When tetragonal AgCr2O8Y (I-4) (T/K = 300) is calculated with DFT (r2SCAN), the κ_L along a is 2.4 W m⁻¹ K⁻¹, the LTC along the b-axis is 2.4 W m⁻¹ K⁻¹ and the lattice part of the thermal conductivity along c is 1.7 W m⁻¹ K⁻¹. When trigonal Ca2Ga2O2Se3 (P-3m1) (T/K = 600) is calculated with r2SCAN+rVV10, the phonon thermal conductivity (κ_ph) is 3.8 W m⁻¹ K⁻¹, the lattice thermal conductivity without isotope scattering is 3.8 W m⁻¹ K⁻¹, the κ_lat (grain size 100 nm) is 2.7 W m⁻¹ K⁻¹, the phonon thermal diffusivity is 1.9 mm²/s, the volumetric heat capacity at constant volume is 1.94 MJ/(m³ K) and the specific-heat-weighted anharmonic phonon linewidth in percent of frequency is 2.8. When hexagonal Ca2CuP3Zn2 (P6_3/mmc) (T/K = 300) is calculated with DFT (r2SCAN), the κ_L along a is 6.6 W m⁻¹ K⁻¹, the LTC along the b-axis is 6.6 W m⁻¹ K⁻¹ and the lattice part of the thermal conductivity along c is 3.4 W m⁻¹ K⁻¹. When monoclinic KNa3O5W (C2/m) (T/K = 300) is calculated with DFT (r2SCAN), the phonon thermal conductivity (κ_ph) is 1.9 W m⁻¹ K⁻¹, the lattice thermal conductivity without isotope scattering is 1.9 W m⁻¹ K⁻¹, the κ_lat (grain size 100 nm) is 1.6 W m⁻¹ K⁻¹, the phonon thermal diffusivity is 0.85 mm²/s, the volumetric heat capacity at constant volume is 2.29 MJ/(m³ K) and the specific-heat-weighted anharmonic phonon linewidth in percent of frequency is 3.9.